Computed values

When a surface O atom (bonded to 4 Zn; 0.1 Å below the adsorbate-free surface's top heavy atom) beside the adsorbed product of the step WF6 → WF5* + F* on bare wurtzite ZnO(10-10) (coverage 0.75 per nm²) is calculated with HSE06 ΔSCF on r2SCAN+rVV10 geometries (remark: its lab check passed, but had no case like this; the product may have lower forms), the E$_{B}$(O 1s) (adsorbate-free surface E$_{vac}$ = 0, calibrated to one experimental line) is 535.04 eV and the E$_{B}$(O 1s) − E$_{B}$(substrate O 1s) is -0.33 eV.
We ran HSE06 on Al-site Au ($\mathrm{Au_{Al}}$) in YAG (YAG) in Ia$\bar{3}$d, No. 230 (Wyckoff position 24d, coordinated by 4 O at an average distance of 1.77 Å) and found that its zero-phonon line for electron capture in charge state 0 is 3.35 eV, its reorganization energy for electron capture by the q = 0 defect is 1.97 eV, its average phonon energy for electron capture in charge state 0 is 64 meV, its lower bound to the Huang-Rhys S factor for electron capture at a centre in charge state 0 is 30.8, its classical barrier for nonradiative electron capture in the 0 charge state is 0.24 eV and its peak emission energy E$_{em}$ for electron capture at charge 0 (if radiative) is 1.37 eV.
We ran binary-encounter-Bethe (BEB) theory on Hartree-Fock orbitals with an ωB97M-V threshold on gaseous Nb(tBu)Cl4 (name: (tert-butyl)tetrachloroniobium) (remark: not checked against measurements) and found that its ionization rate constant K$_{iz}$ for Maxwellian electrons at T$_{e}$ = 2 eV is 3.8e-16 m³/s, its ionization rate constant K$_{iz}$ for Maxwellian electrons at T$_{e}$ = 3 eV is 3.8e-15 m³/s, its ionization rate constant K$_{iz}$ for Maxwellian electrons at T$_{e}$ = 5 eV is 2.9e-14 m³/s and its ionization rate constant K$_{iz}$ for Maxwellian electrons at T$_{e}$ = 10 eV is 1.7e-13 m³/s.
When Rh diffusion via vacancies in tungsten carbide in P$\bar{6}$m2, No. 187 (C-site substitutional–vacancy pair, vacancy also on the C site) is calculated with optB86b-vdW on r2SCAN geometries (remark: not checked against measurements; the host rearranges differently round the pair and the lone vacancy), the vacancy–solute binding energy, positive for attraction is 1.17 eV.
We ran RPBE//rev-vdW-DF2 on the reaction AlH2(CH3)* → AlH(CH3)* + H* on Al-terminated NiAl(100) (remark: this method puts whole depositions too far uphill) and found that its reaction energy for separately adsorbed reactants and products is -0.20 eV.
When an In atom (bonded to 6 O; 3.75 Å from the defect) at interstitial H (charge -1; as H on metal; nearest metals In at 1.8 Å, In at 3.1 Å, In at 3.4 Å, In at 3.5 Å and In at 3.5 Å) in amorphous multicomponent oxide with In, Ga and Zn cations in a mole ratio of 4:1:1 is calculated with LAK on r2SCAN geometries (remark: such values missed their lab check, which had only other elements; a learned potential made the glass; usually not the lowest form at this charge), the ¹¹⁵In quadrupolar coupling constant C_Q is -124 MHz.
We ran HSE06 on r2SCAN geometries on an O atom (bonded to 1 In and 2 Ga; 3.38 Å from the defect) at an O vacancy holding two H (charge +2; as one H on metal and a hydroxyl; the missing O was bonded to 1 In and 2 Ga; nearest metals Ga at 1.8 Å, Ga at 1.9 Å, In at 2.3 Å, Ga at 3.1 Å and Ga at 3.3 Å) in indium gallium oxide (amorphous, 1 In per 5 Ga) (remark: such values missed their lab check; a learned potential made the glass) and found that its C_Q (e²qQ/h) of ¹⁷O is 6.10 MHz.
We ran r2SCAN on an O atom (bonded to 1 In and 3 Zn; 3.29 Å from the defect) at interstitial H (charge -1; as H on metal; nearest metals Zn at 1.7 Å, In at 1.9 Å, Zn at 2.9 Å, Zn at 3.4 Å and Ga at 3.5 Å) in amorphous multicomponent oxide with In, Ga and Zn cations in a mole ratio of 2:1:3 (remark: not checked against measurements; a learned potential made the glass; usually not the lowest form at this charge; includes a lasting rearrangement of the glass; without the cell's charged background, about 0.2 eV higher per unit of positive charge; with the core hole its sign may differ) and found that its initial-state O 1s binding energy relative to the average for oxygen in the defect-free film is 0.17 eV and its O 1s BE shift (initial state only, same atom, defective minus pristine) is -0.12 eV.
When an In atom (bonded to 5 O; to 6 O without the defect; 2.62 Å from the defect) at interstitial H (charge +1; as a hydroxyl; nearest metals In at 2.6 Å, In at 2.6 Å, In at 2.6 Å, In at 2.8 Å and In at 3.2 Å) in amorphous In-Ga oxide (In:Ga = 3:1) is calculated with r2SCAN (remark: such values missed their lab check, which had only other elements; a learned potential made the glass; includes a lasting rearrangement of the glass), the ¹¹⁵In quadrupolar coupling constant C_Q is 186 MHz and the electric-field-gradient (EFG) asymmetry η is 0.75.
When one impact of a neutral 25 eV Ar atom on uncovered amorphous Al$_{2}$O$_{3}$ surface (normally incident, aimed 0.79 Å from O at depth 0.6 Å and 0.88 Å from Al at depth 1.2 Å, substrate temperature 0 K, depths relative to the highest substrate atom, negative above it) is calculated with r2SCAN molecular dynamics (remark: one trajectory, not a mean; a learned potential made the glass), the depth of the incident particle at 1.2 fs is -2.62 angstrom, the depth of the incident particle at 7.1 fs is -1.97 angstrom, the depth of the incident particle at 13.1 fs is -1.32 angstrom, the depth of the incident particle at 19.5 fs is -0.68 angstrom, the depth of the incident particle at 27.5 fs is -0.14 angstrom and the depth of the incident particle at 31 fs is -0.03 angstrom.
When a V_O–H complex near the interface of Al$_{2}$O$_{3}$ with In-terminated InAs(001) (0.4 Å into the amorphous Al2O3 from interface 1, the upper cation-terminated (001) face of InAs against Al2O3) is calculated with HSE06 (remark: one site in one model), the net spin polarization N↑ − N↓ in charge state -1 is 0.00 Bohr magnetons, the H–Al bond length, the shortest bond of the H atom, in charge state -1 is 1.608 angstrom and the IAO charge of the H atom, charge state -1 is -0.26 e.
When an O atom (bonded to 1 In and 2 Ga; 2.84 Å from the defect) at interstitial H (charge -1; as H on metal; nearest metals In at 1.8 Å, Ga at 1.9 Å, Ga at 2.7 Å, Ga at 3.2 Å and In at 3.2 Å) in amorphous multicomponent oxide with In, Ga and Zn cations in a mole ratio of 2:1:1 is calculated with r2SCAN (remark: such values missed their lab check; a learned potential made the glass; the structure isn't a minimum in HSE06; usually not the lowest form at this charge; includes a lasting rearrangement of the glass), the C_Q (e²qQ/h) of ¹⁷O is 5.78 MHz and the electric-field-gradient (EFG) asymmetry η is 0.33.
When Cd-site Ir ($\mathrm{Ir_{Cd}}$) in cadmoselite (cadmium selenide) is calculated with HSE06, the zero-phonon line for electron capture in charge state +1 is 0.91 eV, the reorganization energy for electron capture by the q = +1 defect is 0.32 eV, the average phonon energy for electron capture in charge state +1 is 20 meV, the lower bound to the Huang-Rhys S factor for electron capture at a centre in charge state +1 is 15.6, the classical barrier for nonradiative electron capture in the +1 charge state is 0.28 eV and the peak emission energy E$_{em}$ for electron capture at charge +1 (if radiative) is 0.60 eV.
When Pca2₁ HfO$_{2}$ with La on 3.12% and P on 3.12% of the cation sites (fully relaxed, single Hf$_{30}$LaPO$_{64}$ SQS) is calculated with PBEsol (remark: not checked against measurements), the a-axis lattice parameter is 5.248 angstrom, the lattice constant b is 5.033 angstrom and the lattice constant c is 5.080 angstrom.
We ran r2SCAN+rVV10//rev-vdW-DF2 on the reaction cyclo[CH(Si)CHCHCHCH]* → (Cp)* + Si* on Mo/Si-terminated tetragonal MoSi2(110) (remark: the same calculation in rev-vdW-DF2 missed its lab check) and found that its barrier height from the adsorbed reactant to the transition state is 0.47 eV.
When a missing gallium atom with added H near the interface of amorphous HfO$_{2}$ on amorphous InGa$_{3}$Zn$_{2}$O$_{8}$ (3.0 angstroms inside the InGa$_{3}$Zn$_{2}$O$_{8}$ (amorphous) from interface 1) is calculated with HISS (remark: one site in one model; the defect moves or rebonds away from this site; includes a wider rearrangement of the stack; the passivant doesn't stay bonded at the defect; an unsure charge correction; not checked against measurements), the binding energy of H relative to a free H atom (positive if bound), Fermi level at the VBM of amorphous InGa$_{3}$Zn$_{2}$O$_{8}$ is 6.55 eV.
We ran HSE06 on In-site Sb ($\mathrm{Sb_{In}}$) in indium phosphide (most stable geometry for each charge state) and found that its E(+/0) - E$_{VBM}$ is 1.16 eV, its d(E$_{T}$ − E$_{V}$)/dp, +1/0 level is 24 meV/GPa and its pressure coefficient of E$_{C}$ − ε(+1/0) is 65 meV/GPa.
We ran HSE06//r2SCAN+rVV10 on the reaction HCl(g) → HCl(surface, split or whole) on initially bare hexagonal La2O3(0001), after adsorbing 0.8 HCl per nm² (1.20 nm² cell) (remark: not checked against measurements) and found that its mean energy of reaction for building up this coverage from zero is -1.81 eV.
We ran HSE06-D3(BJ)//r2SCAN+rVV10 on the reaction Ag(py)* + pyridine(g) → Ag(py)2* (py = pyridine) at a top Ag atom (originally bonded to 4 Cl) on (100) AgCl surface (periodic surface cell, 1.81 nm² in area) (remark: not checked against measurements; a state may be metastable; the whole slab distorted, so it may not be the real surface) and found that its ΔE$_{rxn}$ for the ligand-uptake step is -0.80 eV.
We ran HSE06 on r2SCAN geometries on an O atom (bonded to 3 In; to 4 In without the defect; 3.67 Å from the defect) at interstitial H (charge -1; as a hydroxyl; nearest metals In at 2.5 Å, In at 2.5 Å, In at 2.6 Å, In at 2.9 Å and In at 2.9 Å) in amorphous In-Zn oxide (In:Zn = 5:1) (remark: such values missed their lab check; a learned potential made the glass; the structure isn't a minimum in HSE06; it may ionize in a larger cell; metals trap two of the electrons, and in HSE06 such forms are almost never as stable as charge +1; includes a lasting rearrangement of the glass) and found that its C_Q (e²qQ/h) of ¹⁷O is 3.69 MHz.
When the Ge–vacancy complex ($\mathrm{Ge_{Si}}$–$\mathrm{V_{Si}}$) in 4H-silicon carbide (hexagonal–hexagonal Si site pair, spin magnetic moment 2 μB at charge 0 and 3 μB at charge -1, in a higher-lying local minimum at charge 0) is calculated with DD-r2SCAN + one-dimensional multiphonon theory with HSE06 coupling (remark: the same atoms are lower as another defect; may be a broken-symmetry spin state; the pair isn't bound at some charges; other routes probably dominate; such values missed their lab check badly, and real capture can be far faster), the direct multiphonon-emission cross section for valence-band hole capture at 300 K, q = -1 is 9.3e-21 cm².
When the reaction CoCp(CO)2* → CoCp(CO)* + CO* on Co/Si-terminated CoSi(100) precovered with 6.4 Cl per nm² (slab area 1.56 × 10⁻¹⁴ cm² per cell) is calculated with RPBE//rev-vdW-DF2 (remark: the barrier may be too high, as the path starts above the reactants' lowest state; any barrier to entering the layer is left out), the E$_{a}$,app (from the gas-phase reactant) is 2.17 eV.
When a surface Si atom (bonded to 4 Ni and Si, and to O of the adsorbate; level with the adsorbate-free surface's top heavy atom) beside intact adsorbed Si(OEt)4 on pristine NiSi(010) in the Pnma setting with b as the smallest lattice parameter (surface coverage 0.44 nm⁻²) is calculated with r2SCAN+rVV10 (remark: the thin slab distorts; the surface is metastable, as it has a lower form), the length of the shortest silicon–nickel bond is 2.26 angstrom, the largest bonded Si–Ni distance is 2.37 angstrom, the Si–Si bond length is 2.46 angstrom and the Si(surface)-O(adsorbate) bond distance is 1.95 angstrom.
We ran transition-state theory on ωB97M-V//r2SCAN+rVV10 on the reaction Mg(C5H5)2(g) + H* → MgC5H5* + C5H6(g) (exchange with a surface group; the molecule's C atom bonds to the surface group's H atom, and the rest of the molecule stays on the surface) at a surface N atom on H-covered AlN(000-1) (H on three top atoms in four, 1.00 nm² cell) (remark: not checked against measurements; crowded by its periodic images) and found that its base-10 logarithm of the rate constant (s⁻¹) at 1100 °C, with the adsorbed state as the initial state is 8.1, its base-10 logarithm of the rate constant (s⁻¹) at 1350 °C, with the adsorbed state as the initial state is 8.9 and its base-10 logarithm of the rate constant (s⁻¹) at 1600 °C, with the adsorbed state as the initial state is 9.6.